Computed values

With LDA, we obtain for Be2Cd3Se4Te in #44 a theoretical minimum direct band gap of 0.535 eV. With optB86b-vdW, we obtain for Au5MgP in #123 (remark: doubtful: it includes the strain energy of another functional's geometry) a ΔE_f of -0.13 eV per atom. Calculations on InTaNbC in #164 with HSE06 yield an average volume per atom of 15.5 Å³ per atom. Calculations on Ni9YLa2 in #166 (+3.38% shear strain between [0001] and [1-100]) with r2SCAN yield an avg. NN distance r_NN of 2.528 Å, a smallest first-neighbour distance of nickel of 2.389 Å and a longest Ni bond length in the first coordination shell of 2.638 Å. With PBEsol+DMFT, we obtain for TiGaCl6 in R-3 a highest long-lived on-site d-electron moment in the paramagnetic (PM) phase of 0.847 Bohr magnetons and a max. instantaneous d moment of 1.442 Bohr magnetons. With mBEEF, we obtain for SmAgSe2 in #166 a N(E) within ~0.2 eV of E_F of 0.663 states/eV per atom, a mean Fermi velocity ⟨v_F⟩ of 2.152 10⁵ m/s, an electron spin polarization in an energy window around E_F of 91.34 % and a largest local spin magnetic moment μ_spin of 5.310 Bohr magnetons. With PET-MAD-S 1.6 (machine-learned potential), we obtain for Al5N3PAs in #160 (remark: without LO-TO splitting) a maximum zone-center phonon frequency (no LO-TO splitting) of 771 cm-1. With HSE06, we obtain for Sn2HgMgO6 in #146 a ΔE_f of -1.62 eV per atom. Calculations on C9H7N5 in #2 (at 1.5 GPa) with HSE06+D3 yield a unit-cell parameter a of 5.554 Å, a b-axis length of 6.933 Å, a cell parameter along the c axis of 10.97 Å, a volumetric mass density of 1.566 g/cm³, an avg. NN distance r_NN of 1.161 Å and a smallest first-neighbour distance of hydrogen of 1.077 Å. Calculations on ZnSnPbSe3 in #156 with PET-OMat-S (machine-learned potential) yield an average volume per atom of 33.1 Å³ per atom. With r2SCAN, we obtain for ZrHfLi4Na4O8 in #2 a ΔE_f of -2.59 eV per atom. With PBEsol, we obtain for Al9NbTi2 in #12 (+2% biaxial strain in the (001) plane) an average volume per atom of 16.1 Å³ per atom.